Task: estimate the PET-MAD-S 1.6 (machine-learned potential) result for Ir5Pt (space group Cmmm) (+2% biaxial strain in the (001) plane, other dimensions held).
Answer: lowest q = 0 optical phonon frequency ν_opt (minus sign if imaginary) 77.28 cm⁻¹

Task: estimate the RPA@r2SCAN result for TiVAl2 (space group No. 123).
Answer: formation energy -0.32 eV/atom

Task: estimate the MACE-MPA-0 (machine-learned potential) result for Mn2GeSe4 (space group Cmmm) (remark: not the ground state).
Answer: bulk modulus 49 GPa

Task: estimate the PET-MAD-S 1.6+D3(BJ) (machine-learned potential) result for BaAl2O4 (space group P6322) (-1.5% uniaxial strain along [1-100]).
Answer: energy relative to the unstrained structure 1.190 meV/atom and applied uniaxial stress (σ > 0 for tension) -1.731 GPa

Q: What does r2SCAN+rVV10 give for InMoO4F (space group No. 12) (+3% uniaxial strain parallel to [001]) (remark: doubtful: it relaxed to a cell whose proportions differ from the given one's by over 8%)?
A: The calculated bandgap is 4.39 eV.

Q: What does DFT (LDA) give for LaBiO2Te (space group No. 107)?
A: The hole effective mass (harmonic mean over directions) is 0.572 mₑ.

Task: estimate the MACE-MPA-0 (machine-learned potential) result for MoMn4 (space group No. 87).
Answer: lowest q = 0 optical phonon frequency ν_opt (minus sign if imaginary) 106.3 cm⁻¹

Q: What does optB88-vdW give for SnHgSeTe (space group Pmc21)?
A: The V/N is 30.4 Å3/atom.

Q: What does HSE12s give for TaPt2S3Se3 (space group No. 156) (-2.4% uniaxial strain parallel to [1-100])?
A: The density of states within about 0.2 eV of the Fermi energy is 0.189 states/eV per atom.

Task: estimate the r2SCAN+D3(BJ) result for ZrTi2Se6 (space group No. 148) (biaxial ε∥ = +1.5%, (0001) plane) (remark: without LO-TO splitting).
Answer: ω_max(Γ) 275 cm⁻¹

Q: What does BEEF-vdW give for TaNb3V6Al2 (space group No. 160)?
A: The density of states within about 0.4 eV of the Fermi energy is 1.136 states/eV per atom and the ΔE_mix vs. R-3m Nb2V3Al and R-3m Ta2V3Al is 0.183 meV/atom.

Task: estimate the hybrid DFT (HSE06) result for Nd3PbN (space group No. 221).
Answer: calculated bandgap 0.00 eV

In the lab, unstrained CuInO2 (delafossite, R-3m) shows a = 3.292, c = 17.388 Å.
Task: estimate the hybrid DFT (HSE06) result for delafossite CuInO2 (+1.5% uniaxial strain parallel to [11-20]).
Answer: c 17.29 Å, mass density 6.322 g cm⁻³, mean distance to the closest neighbouring atom 1.921 Å, shortest Cu–X distance (X in the first shell) 1.837 Å, largest Cu–ligand distance in the first coordination shell 1.837 Å and mean transverse normal strain -0.380 %

Task: estimate the hybrid DFT (HSE06) result for Nb2WB6 (space group R-3m).
Answer: bulk modulus 313 GPa

Q: What does DFT-PBEsol give for LiTiRhSn (space group F-43m)?
A: The conduction-band effective mass is 0.90 mₑ.

Task: estimate the LDA (VWN) result for CsMgSb (space group No. 129).
Answer: conduction-band effective mass 0.29 mₑ